r2SCAN meta-GGA predicts that Tc3Ir (P63/mmc) has a plasma frequency of 6.36 eV, a vF,rms of 4.73 ×10⁵ m/s, a product of electrical resistivity ρ and carrier mean free path λ of 6.53 ×10⁻¹⁶ Ω m², a smallest principal plasma frequency of 5.70 eV, a max. plasma freq. of 7.49 eV and an electrical resistivity times electron mean free path (ρ·λ) for transport along the best axis of 4.50 ×10⁻¹⁶ Ω m².